DFT results

NiBaCl6 (R-3m, no. 166), pressure: 2 GPa by PET-OMAD-S (machine-learned potential) → volume 21.9 A^3/atom
TaRh2Al (P4/mmm), -1% uniaxial strain along [110] by DFT-PBEsol → volume 14.2 A^3/atom